Calculated properties

1. wurtzite GaN [P63mc], Sb on Ga's site, net spin 0 μB at charge +2 and 1 μB at charge +1: HISS (remark: from an extrapolated curve; such barriers missed their lab check, and real ones can be far lower) classical capture barrier from the configuration-coordinate curves (electron capture at charge +2) 0.00 eV, Marcus capture barrier (electron capture at charge +2) 0.00 eV, Marcus capture barrier (hole capture at charge +1) 1.34 eV
2. gaseous SbF2Cl, name: chlorodifluoroantimony: binary-encounter-Bethe (BEB) theory on Hartree-Fock orbitals with an ωB97M-V threshold (remark: not checked against measurements) peak total electron-impact ionization cross section 8.05 Å², electron energy at the peak of the ionization cross section 86 eV